Simulation summary

DD-RSH-CAM gives substitutional chlorine (Cl_C) in diamond (carbon) (remark: a charge may not be stable) a highest thermodynamically stable charge state of 3 e and a lowest charge state that is stable of -2 e.
r²SCAN with half a core hole gives an O atom (neighbours Ga at 1.85 Å (which has 4 O), Zn at 2.00 Å (4 O), In at 2.11 Å (5 O)) in amorphous InGaZnO4 of low density (4.75 g/cm³) (defect-free, quenched sample 1, 1 eV broadening, energy scale calibrated to ZnO's measured peak) (remark: not checked against measurements; a learned potential made the glass) an O K-edge XANES peak height (absolute cross section, peak 1 of 3) of 1.13 Mb, a σ_peak (O K-edge, 2nd of 3 peaks) of 0.82 Mb and an O K-edge XANES intensity at the top of peak 3 of 3 (as a cross section) of 0.81 Mb.